With r²SCAN+U, we obtain for Ac3Cu2MnO9 (P-3m1, #164) a mean Bader basin volume (Cu) of 7.5 Å³, a mean Bader basin volume (Mn) of 6.5 Å³, a mean Bader basin volume (Ac) of 19.6 Å³ and a mean Bader basin volume (O) of 11.3 Å³. With r²SCAN+U+rVV10, we obtain for CdMnInBr5 (C2/c, #15) a largest spin moment within a sphere of 4.42 μB. Calculations on Na2Y2NpSe6 (C2/m) with r²SCAN+rVV10 shifted to the HSE06 gap yield a refractive index at 589 nm (perpendicular to the ab plane) of 2.35, a refractive index at 589 nm (along a) of 2.61 and a refractive index at 589 nm (along b) of 2.62. Calculations on SrAg2SnF8 (P2/m, #10) with DFT-r2SCAN yield a nearest neighbours (Sn–F) of 1.97 Å, a nearest neighbours (Ag–F) of 2.37 Å and a nearest neighbours (Sr–F) of 2.43 Å.